At the DFT (r2SCAN) level, a neutral H interstitial (H<sub>i</sub>) in Cd<sub>6</sub>SnO<sub>8</sub> (cadmium tin oxide) [Fm-3m] (30-atom cell, from the pure elements) (remark: doubtful) shows a formation energy of 0.26 eV. At the MACE-MPA-0+D3(BJ) (machine-learned potential) level, Mg3Be3NiO8 [C2/m] shows an ω<sub>max</sub>(Γ) of the simulation cell of 680.9 cm-1. According to DFT (PBEsol), a Ga substitutional on Si (GaSi) (next to 3 C) in Ge<sub>2</sub>SiC [Pm] (1 in 6) has a substitution energy E<sub>sub</sub> of -0.06 eV. At the rev-vdW-DF2 level, PtSn<sub>2</sub>Se<sub>4</sub>S<sub>2</sub> [C2/m] shows a volume per atom of 23.6 Å^3/atom. At the DFT (r2SCAN) level, TiVO4 [Pmc21] shows a largest local magnetic moment (spin contribution) of 1.025 μB. According to DD-RSH-CAM, wurtzite MgTe [P63mc] has a calculated maximum gap around the Fermi energy of 3.728 eV and a calculated ε(lowest unoccupied) − ε(highest occupied) of 3.728 eV. Measurements on it find a band gap of 3.49 eV (β, wurtzite, direct). At the hybrid DFT (HSE06) level, a (100) film of Sr<sub>6</sub>MgAg intermetallic (about 9 Å thick ({110} on the underlying tetragonal axes), with In for the outermost Mg) shows a calculated band gap of 0.00 eV. At the hybrid DFT (HSE06) level, a Cs substitutional on K (CsK) (next to 7 K and 4 P) in K<sub>5</sub>AuP<sub>2</sub> (potassium gold phosphide) [P6<sub>3</sub>/mmc] (1 in 30) shows a length of lattice vector a of 5.682 Å, a cell length c of 18.88 Å, an average distance from the dopant site to its 11 nearest neighbors of 3.740 Å and a relative change in mean atomic volume of 0.879 %.